Simulation summary

Sr4GeTeI2 (P2/m), -1.5% uniaxial strain along [100]
functional: DFT-r2SCAN
remark: without LO-TO splitting
ω_max(Γ): 167 cm^-1